Simulation summary

polar orthorhombic HfO2 (space group 29) with cation-site Ca at 3.12% and compensating O vacancies on 1.56% of the O sublattice, coherent with the (111) plane of the polar phase at -1% biaxial strain, in its own most stable orientation, one SQS supercell (Hf31CaO63); DFT (LDA) (remark: not checked against measurements); short lattice constant of the pseudocubic cell: 4.966 Å; intermediate pseudocubic lattice parameter: 5.001 Å; longest edge of the pseudocubic cell: 5.163 Å
otherwise hydrogen-terminated Si(001) 2x1 surface, reaction Cl* + H* → HCl(g) (recombinative desorption; both atoms leave one Ge atom) with both atoms from the first of two neighbouring top atoms that aren't dimerised (GeH-Cl and GeH-H), surface cell area 2.36 nm²; transition-state theory on RPBE//r2SCAN+rVV10 (remark: r2SCAN+rVV10 missed its lab check on barriers); log₁₀ of the first-order rate constant for barrier crossing at 400 °C, in s⁻¹: 2.3; log₁₀ of the first-order rate constant for barrier crossing at 600 °C, in s⁻¹: 4.9; log₁₀ of the first-order rate constant for barrier crossing at 800 °C, in s⁻¹: 6.6; log₁₀ of the first-order rate constant for barrier crossing at 1000 °C, in s⁻¹: 7.8